Simulation summary

| Formula | Case | Functional | Remark | Ru 3d5/2 core-electron binding energy (CEBE) from EF on a scale anchored to one measured line [eV] | Ru 3d5/2 CLS relative to the substrate component [eV] |
|---|---|---|---|---|---|
| Ru(0001), with a quarter layer of O in hcp hollows (2×2) | surface Ru atom (bonded to O, H and 9 Ru; 1.2 Å below the adsorbate-free surface's top heavy atom; one of 3 alike) beside intact adsorbed SiH(NMe2)3, coverage 0.99 per nm² | RPBE ΔSCF on r²SCAN+rVV10 geometries | its lab check passed, but had no case like this; at best metastable, as a reacted form is lower | 279.94 | -0.06 |